Computed values

With PBEsol + non-self-consistent spin-orbit coupling on rescaled r2SCAN geometries, we obtain for a free-standing 0.63 nm diameter [10-10] nanowire of molybdenum phosphide MoP in P-6m2 (12 atoms/cell, cell formula Mo6P6, 300 K, I ∥ wire axis) (remark: not checked against measurements; partly reconstructed from the ideal cut; gapped, so only thermal carriers conduct and the value is very unsure) a ballistic conductance Gb of 1.31 G₀, a ballistic conductance per unit cross-sectional area of 0.333 ×10¹⁵ S/m², a (G_bal/A)/(G_bal/A)_bulk of 0.537 and a σ/σ_bulk (same constant τ) of 0.260. With PBEsol + non-self-consistent spin-orbit coupling on rescaled r2SCAN geometries, we obtain for a free-standing 1.58 nm diameter [100] nanowire of intermetallic PtAl in P213 (66 atoms/cell, cell formula Al33Pt33, 300 K, I ∥ wire axis) (remark: not checked against measurements; the k-mesh may miscount a channel) a ballistic conductance Gb of 4.79 G₀, a ballistic conductance per unit cross-sectional area of 0.190 ×10¹⁵ S/m², a (G_bal/A)/(G_bal/A)_bulk of 0.960 and a σ/σ_bulk (same constant τ) of 0.510. With PBEsol on rescaled r2SCAN geometries, we obtain for a free-standing 1.16 nm diameter [100] nanowire of intermetallic RhAl in Pm-3m (24 atoms/cell, cell formula Al12Rh12, 300 K, I ∥ wire axis) (remark: not checked against measurements) a ballistic conductance Gb of 10.8 G₀, a ballistic conductance per unit cross-sectional area of 0.787 ×10¹⁵ S/m², a (G_bal/A)/(G_bal/A)_bulk of 1.63 and a σ/σ_bulk (same constant τ) of 1.23. Calculations on a free-standing 0.8 nm diameter [110] nanowire of intermetallic RuAl in Pm-3m (16 atoms/cell, cell formula Al8Ru8, 300 K, I ∥ wire axis) with r2SCAN (remark: not checked against measurements; magnetic here, unlike the bulk, perhaps spuriously) yield a ballistic conductance Gb of 5.42 G₀, a ballistic conductance per unit cross-sectional area of 0.833 ×10¹⁵ S/m², a (G_bal/A)/(G_bal/A)_bulk of 0.612, a σ/σ_bulk (same constant τ) of 0.541 and a percentage of ballistic conductance carried by majority-spin electrons of 54 %. Calculations on a free-standing 1.64 nm diameter [100] nanowire of CoSi2 in Fm-3m (90 atoms per repeat, as Co30Si60, 300 K, current along the wire) with PBEsol on rescaled r2SCAN geometries (remark: not checked against measurements; partly reconstructed from the ideal cut; the k-mesh may miscount a channel) yield a ballistic conductance Gb of 7.02 G₀, a ballistic conductance per unit cross-sectional area of 0.257 ×10¹⁵ S/m², a (G_bal/A)/(G_bal/A)_bulk of 0.319 and a σ/σ_bulk (same constant τ) of 0.0995. With RPBE on rescaled r2SCAN geometries, we obtain for a free-standing 0.55 nm diameter [110] nanowire of ruthenium silicide RuSi in Pm-3m (8 atoms/cell, cell formula Ru4Si4, 300 K, I ∥ wire axis) (remark: not checked against measurements) a ballistic conductance Gb of 2.74 G₀, a ballistic conductance per unit cross-sectional area of 0.864 ×10¹⁵ S/m², a (G_bal/A)/(G_bal/A)_bulk of 1.96, a σ/σ_bulk (same constant τ) of 0.824 and a percentage of ballistic conductance carried by majority-spin electrons of 48 %. With PBEsol on rescaled r2SCAN geometries, we obtain for a free-standing 1.53 nm diameter [2-1-10] nanowire of Os in P63/mmc (36 atoms per repeat, 300 K, current along the wire) (remark: not checked against measurements) a ballistic conductance for a Fermi level shift of -0.2 eV of 33.0 G₀, a ballistic conductance for a Fermi level shift of -0.1 eV of 34.5 G₀, a ballistic conductance for a Fermi level shift of +0.1 eV of 33.1 G₀ and a ballistic conductance for a Fermi level shift of +0.2 eV of 29.1 G₀. With RPBE on rescaled r2SCAN geometries, we obtain for a free-standing 0.55 nm diameter [100] nanowire of molybdenum silicide Mo3Si in Pm-3n (8 atoms/cell, cell formula Mo6Si2, 300 K, I ∥ wire axis) (remark: not checked against measurements) a ballistic conductance for a Fermi level shift of -0.2 eV of 3.73 G₀, a ballistic conductance for a Fermi level shift of -0.1 eV of 2.53 G₀, a ballistic conductance for a Fermi level shift of +0.1 eV of 2.27 G₀ and a ballistic conductance for a Fermi level shift of +0.2 eV of 2.82 G₀.